Simulation summary

ωB97M-V/SMD//B3LYP-D4 run on TS2 for Si–N bond cleavage of Si(NH2)F2–N(SiH3)2 by HF/HCl in water, a cluster model of Si₃N₄, 3 further explicit waters, etchant at 1 mol/L, its parts already together, associative path; at this point: Si-O forms and H transfer finished: Wiberg index of the scissile Si–N bond to the leaving group = 0.66, IAO net charge q(Si) of the central atom = 1.90 e, leaving N atom charge (IAO) = -1.33 e, Si-O WBO (bond being formed) = 0.28